First-principles data

Within r2SCAN, the Mg-H pair (Mg(B)–H(i)) in c-BN (defect charge 0, pseudo-C_3v configuration) is found to have a d(H–N) at the defect of 0.989 Å, a H···N distance from the defect H atom to the nearest acceptor it points toward of 1.713 Å and a net spin magnetic moment of 0 μ_B.